reaction Ru(CH2CHCHCH2)(PhEt)(g) + 11/3 O3(g) → Ru(s) + PhEt(g) + 4 CO2(g) + 3 H2O(g), PhEt: ethylbenzene | ωB97M(2) with measured sublimation enthalpies (remark: the same calculation in ωB97M-V missed its lab check) | ΔH_rxn(298 K): -31.56 eV
diffusion of the Al vacancy along the coincidence interface of Al3Sc(111) with Si-terminated 3C-SiC(111), matched at 4:13 surface cells, rotated by 13.9°, SiC strained by 4.1% and 4.1% | r2SCAN meta-GGA (remark: this method missed its lab check; an idealized interface) | E_segr vs the same defect in bulk Al₃Sc (<0 = bound): -0.77 eV
BN (F-43m), Fe on B's site, neutral, 5 unpaired electrons, 1e20 defects/cm³ | r²SCAN + T-matrix and Boltzmann transport (remark: this method missed its lab check; leaves out scattering by the defect's spin or reorientation) | κ_L reduction at room temperature: 57 % | added lattice thermal resistivity Δ(1/κ_L) at room temperature: 1.7 m K/kW
amorphous Ga2O3, defect-free, quenched sample 3 | r²SCAN ΔSCF (remark: such values missed their lab check; a learned potential made the glass) | offset of the mean oxygen 1s minus gallium 2p binding-energy difference from the crystalline beta-Ga₂O₃ value: -0.08 eV
the gas-phase dissociative ionization e⁻ + IrO2Cl2 → IrO2Cl⁺ + Cl + 2 e⁻ | CCSD(T)//ωB97X-D3(BJ) (remark: not checked against measurements; some of this molecule's thresholds have a large triples correction) | reaction threshold energy from thermochemistry at 0 K: 11.52 eV
gas-phase reaction Si3H8 → SiH2(SiH3) + SiH3 | a collision-limit estimate on ωB97M(2)//PBE0-D3(BJ) (remark: not checked against measurements) | log10 of an upper bound on the high-pressure rate constant in s⁻¹ at 200 °C: -16.1 | log10 of an upper bound on the high-pressure rate constant in s⁻¹ at 300 °C: -10.0 | log10 of an upper bound on the high-pressure rate constant in s⁻¹ at 400 °C: -5.8
α-cristobalite SiO₂(101) slab with single (Q3) silanols at a coverage of 4.9 nm⁻², C atom (in C4H10AlO4; bonded to 3 H and C; one of 2 alike) of the adsorbed product of the step O-AlMe(OiPr)* + O3 → O-Al(OiPr)(OOOMe)* (earlier: AlMe2(OiPr) monomer binds at O-H and loses Me as CH4), coverage 0.61 per nm² | r²SCAN+rVV10 (remark: the product may have lower forms) | bonded C–H distance: 1.09 angstrom | C–C bond length: 1.52 angstrom | height above the topmost non-hydrogen atom of the adsorbate-free surface: 1.5 angstrom
amorphous Ga-Zn-O with Ga:Zn = 5:1, O atom (bonded to 2 Ga and 1 Zn; to 3 Ga and 1 Zn without the defect; 2.02 Å from the defect) at interstitial H (charge -1; as a hydroxyl; nearest metals Ga at 2.4 Å, Ga at 2.6 Å, Ga at 2.6 Å, Ga at 2.8 Å and Zn at 2.8 Å) | HSE06 on r²SCAN geometries (remark: such values missed their lab check; a learned potential made the glass; it may ionize in a larger cell; metals trap two of the electrons, and in HSE06 such forms are almost never as stable as charge +1; includes a lasting rearrangement of the glass) | ¹⁷O NMR quadrupolar coupling parameter C_Q: 3.70 MHz
InGaZnO4 (P2/m), Li on Zn's site next to Sn on Ga's site, Ga and Zn ordered in rows, charge 0, atom: O with 1 Ga at 1.89 Å, 1 Zn at 2.01 Å, 1 Li at 2.08 Å and 1 Sn at 2.08 Å, 2.1 Å from the defect | r2SCAN meta-GGA | QTAIM atomic charge of O in the ground state: -1.31 e | O Bader charge variation ΔQ with respect to the perfect lattice: -0.01 e
amorphous indium gallium oxide (In:Ga = 1:2 in atomic ratio) with interstitial hydrogen, 180-atom sample no. 5 | HSE06 (relaxed in HSE06) (remark: a learned potential made the glass; the activation energy is too high, to judge by measurements) | macroscopic migration barrier, highest saddle on the easiest long-range path minus deepest-site energy, q = +1: 1.38 eV
clean (110) surface of tungsten, C atom (in C4H4; bonded to H and 2 C, and to W of the surface) of reacted thiophene (split into C4H4 (on W) and S (on W)), coverage 0.88 per nm² | RPBE ΔSCF on r²SCAN+rVV10 geometries (remark: not checked against measurements; other products may be lower) | core-level C 1s binding-energy shift (relative to C bonded to H and 2 C in gaseous thiophene, after adding the adsorbate-free surface's work function): -1.61 eV
gaseous SbH2(NMe2), name: (dimethylamido)dihydridoantimony | binary-encounter-Bethe (BEB) theory on Hartree-Fock orbitals with an ωB97M-V threshold (remark: not checked against measurements) | total electron ionization cross section at 70 eV: 13.2 Å² | total electron ionization cross section at 100 eV: 12.6 Å² | total electron ionization cross section at 200 eV: 9.68 Å² | total electron ionization cross section at 500 eV: 5.54 Å² | total electron ionization cross section at 1000 eV: 3.32 Å²
Ga-doped m-ZrO₂ (P21/c), 12.5 cat% Ga, with 3.12% compensating O vacancies, clamped to the polar phase's (001) plane at -2% biaxial strain, in its own lowest orientation, one quasi-random Zr28Ga4O62 cell | r²SCAN+rVV10 | ECN of Ga: 5.5 | average bond length of Ga: 1.977 angstrom | ECN of Zr: 6.4 | average bond length of Zr: 2.118 angstrom | ECN of O: 3.3 | average bond length of O: 2.097 angstrom
Si–N bond cleavage by F⁻ in the silicon nitride cluster model Si(NH₂)₃-NHSi(OH)₃ in aqueous solution, 3 further explicit waters, etchant at 1 mol/L, associative path | ωB97M-V/SMD//B3LYP-D4 (remark: this method missed its lab check) | ΔG for forming the fourth intermediate, an adduct, from the isolated reactants at 25 °C: 23.1 kJ/mol | relative Gibbs energy of transition state 5 (Si–N scission, 25 °C, separated reactants = 0): 30.9 kJ/mol | ΔG_PC relative to isolated reactants (T = 25 °C): -33.2 kJ/mol
12.5% Ce-substituted polar orthorhombic ZrO₂ (Pca21) with layer-by-layer dopant filling of adjacent cation planes normal to a, stress-free, Zr28Ce4O64 cell | HSE06 on r²SCAN+rVV10 geometries (remark: not checked against measurements) | calculated energy gap (counting any defect levels): 3.85 eV
amorphous SiO₂ on an amorphous InGaZnO₄ substrate (structural model 2), O atom (bonded to 1 Si at 1.62 Å and 2 In at 2.25 to 2.32 Å; 4.1 Å from the defect's centre; 0.5 Å into the amorphous InGaZnO4 from the interface) at an O vacancy with added H (charge +1; 2.8 Å into the amorphous SiO2 from the interface) in a stack | PBEsol ΔSCF on HSE06 geometries (remark: atoms' shifts narrowly missed their lab check; one small model of the interface; atoms move off their sites) | O 1s binding energy shift with respect to the same atom without the defect: 0.18 eV | initial-state O 1s binding energy shift relative to the same atom in the defect-free structure: 0.31 eV | O 1s chemical shift due to final-state effects, relative to the same atom in the defect-free system: -0.13 eV
gas-phase reaction BaCp2 + H2O → BaCp(OH) + CpH | transition-state theory on r²SCAN-D4//PBE0-D3(BJ) (remark: not checked against measurements; the saddle lies below the separated products; the barrier from the reactants' complex may be much higher) | log10 of the pseudo-first-order rate constant in s⁻¹ at 100 Pa of co-reactant and 200 °C: 1.5 | log10 of the pseudo-first-order rate constant in s⁻¹ at 100 Pa of co-reactant and 300 °C: 1.7 | log10 of the pseudo-first-order rate constant in s⁻¹ at 100 Pa of co-reactant and 400 °C: 1.8
dissociation of gas-phase AlFBr⁺ into AlBr⁺ and F | ωB97M-V//ωB97X-D3(BJ) (remark: not checked against measurements) | E_diss at 0 K: 5.60 eV
polar dissociation of an isolated ClOF molecule to ClF⁺ and O⁻ by electron impact | PBE0-D3(BJ)//ωB97X-D3(BJ) (remark: not checked against measurements) | reaction threshold energy from thermochemistry at 0 K: 12.86 eV
rutile TiO2, (110) film at -0.5% biaxial strain, space group Imma, the ideal rutile cell's axes a ≤ b | PBEsol on r²SCAN+rVV10 geometries (remark: this method missed its lab check; its symmetry isn't settled) | electronic dielectric constant along a: 7.37 | ε_∞ along b: 7.37 | cc component of the high-frequency dielectric tensor ε_∞: 8.80
H₂O₂-mediated oxidation of the Si–Si bond of Si(GeH₃)₂(OH)-SiH₃ (a molecular model of SiGe) in water, 3 further explicit waters, etchant at 1 mol/L, multistep oxidation | ωB97M-V/SMD//B3LYP-D4 (remark: this method missed its lab check) | relative electronic energy of the pre-reactive complex (separated reactants set to zero): -36.9 kJ/mol | TS1 electronic energy relative to infinitely separated reactants (Si-O bond forming, H transferring): 22.6 kJ/mol | electronic energy of the intermediate adduct with respect to the isolated reactants: 17.2 kJ/mol | electronic energy of the second transition state relative to the separated reactants (Si-O forms, Si-Si breaks, O-O breaks and H transfer): 53.6 kJ/mol | ΔE_elec of the product complex vs. separated reactants: -562.5 kJ/mol
the aqueous equilibrium [TeO(OH)5]⁻ + H4SiO4 ⇌ [TeO(H3SiO4)(OH)4]⁻ + H2O, ligand, in any protonation state: silicate | DLPNO-CCSD(T)/CBS//B3LYP-D4 plus ωB97M-V/SMD solvation with no outer waters (remark: not checked against measurements, and ωB97M-V/SMD's mean absolute error on binding constants is 8.1 log units) | log10(K_eq) at T = 25 °C: 2.7
wurtzite Al₀.₇₅Sc₀.₂₅N doped with 16.7% La on the cation sites, (0001) film at +2% biaxial strain, one quasi-random Al28Sc12La8N48 cell, single domain | DFT (PBEsol) (remark: not checked against measurements) | piezoelectric modulus e33: 2.79 C/m2 | piezoelectric modulus e31: -0.63 C/m2 | piezoelectric modulus e15: -0.42 C/m2 | effective e31 of a clamped film: -2.54 C/m2
diamond cubic Si, In–Sn complex (In_Si–Sn_Si), charge 0, spin 1/2, about C3v symmetry, nucleus: Si with 3 Si at 2.33 to 2.35 Å and 1 In at 2.51 Å, 4.14 Å from the atom with the most spin, mean of 3 alike | r²SCAN on HSE06 geometries (remark: the isotropic part lacks core polarization) | A_iso(²⁹Si): -4.40 MHz | b(²⁹Si) (A∥ = a + 2b): -3.70 MHz
gaseous CuCl(C2Me2), name: (2-butyne)chlorocopper | ωB97M-V//ωB97X-D3(BJ) | Cl 3p character of the orbital vacated on vertical ionization: 46 % | Cu 3d character of the orbital vacated on vertical ionization: 44 % | C 2p character of the orbital vacated on vertical ionization: 8 % | root-mean-square orbital radius r_rms of the electron removed by vertical ionization: 1.7 angstrom
Zr₅Sn₃Si (P6₃/mcm), r2SCAN structure | LAK | ρλ along the a axis at constant λ: 33.8 ×10⁻¹⁶ Ω m² | ρ₀λ product along c (constant mean free path approximation): 14.6 ×10⁻¹⁶ Ω m² | resistivity-mean free path product ρλ in the constant-λ approximation (from the orientationally averaged conductivity): 23.5 ×10⁻¹⁶ Ω m²
silicon nitride wet-etch step in which H2O cleaves the Si-N bond of the model cluster Si(NH₂)₂F-NH₂ in aqueous solution, 3 further explicit waters, in pure water, associative path | DLPNO-CCSD(T)/CBS//B3LYP-D4 plus ωB97M-V/SMD solvation (remark: this method missed its lab check) | Gibbs free energy of the reactant complex relative to the separated reactants at 25 °C: 19.7 kJ/mol | first transition-state free energy referenced to the reactants at infinite separation (silicon–oxygen bond formation, 25 °C): 48.3 kJ/mol | ΔG of the first intermediate (adduct) vs. separated reactants at 25 °C: 47.2 kJ/mol | free energy at 25 °C of the second activated complex (3 hydrogen transfers) relative to the sum of the individual reactant free energies: 76.4 kJ/mol | Gibbs free energy change from the separated reactants to the second intermediate, an adduct, at 25 °C: -24.9 kJ/mol | free energy of the third transition state (Si-N bond breaking) with respect to the isolated reactants at 25 °C: 2.0 kJ/mol
aniline adsorbed on Si0.5Ge0.5(100)-(2×1), with one Cl on each dimer atom, coverage 0.82 per nm², intact | rev-vdW-DF2//r²SCAN+rVV10 (remark: not checked against measurements; one random arrangement of the alloy) | adsorption energy (negative if bound): -0.46 eV
gas-phase dissociative electron attachment e⁻ + MoO2MeCl → Mo(O)MeCl⁻ + O | B2GP-PLYP-D3(BJ)//ωB97X-D3(BJ) (remark: not checked against measurements) | reaction threshold energy from thermochemistry at 0 K: 5.18 eV
Hf in place of one Ir atom 1.8 Å below the Ir(100) surface | RPBE on rescaled rev-vdW-DF2 geometries (remark: the same calculation in rev-vdW-DF2 missed its lab check on pure metals; the real surface reconstructs, unlike this one) | Hf-for-Ir substitution energy vs. solid hafnium and iridium: -2.57 eV | ΔE_seg (this site minus the equivalent site at 3.8 Å depth): -0.44 eV
B₄C (Cm), Mo interstitial defect | G0W0 from r²SCAN + r²SCAN relaxation energies (remark: a lower state may be missing; less sure for a partly filled d or f shell; the host's gap may be too narrow; not converged with the cell's size; not checked against measurements) | (0/-) CTL above the VBM: 2.76 eV | (-/2-) CTL above the VBM: 3.21 eV
gaseous S2Cl2, name: disulfur dichloride | ωB97M-V//ωB97X-D3(BJ) | vertical IE: 9.96 eV | ionization energy (adiabatic): 9.35 eV | adiabatic electron affinity EA_ad: 1.98 eV